MnFe5Rh6 in #65 was studied in r2SCAN, where its mean Bader basin volume (Mn) equals 10.3 Å³, its mean Bader basin volume (Fe) equals 10.4 Å³ and its mean Bader basin volume (Rh) equals 16.8 Å³.

KLi2Sc3S6 in #12 was studied in r2SCAN, where its volume equals 20.3 Å³ per atom.

TiTaNi14 in #123 was studied in r2SCAN, where its volume equals 11.2 Å³ per atom.

Within r2SCAN, Pd3InO6 in Cmmm is found to have an interband ε2 (0.5 eV) of 11, an interband ε2 (0.75 eV) of 4.1, an interband ε2 (1 eV) of 3.0, an interband ε2 (1.25 eV) of 2.3, an interband ε2 (1.5 eV) of 3.4 and an interband ε2 (2 eV) of 11.